Computed values

Q: What does HSE06@PBE give for a (110) slab of SnSeS (~8 Å thick ({100} of the parent cubic lattice))?
A: The E_vac − E_VBM is 6.35 eV.

Q: What does DFT (LDA) give for Cu on the Mg site (CuMg) in MgO in P4_2/mnm, No. 136 (1 out of 16)?
A: The energy of substitution is 5.34 eV.

Task: estimate the DFT-PBE result for a nanosheet of HfZrV2S8.
Answer: work function 5.88 eV

Q: What does rVV10 give for a nanosheet of AuH4CoO4 in P-1, No. 2 (1L) (remark: doubtful: the cells may differ in a second way, such as a distortion that only some of them made, so their differences needn't come from the stated change)?
A: The ΔEf is -0.81 eV atom⁻¹.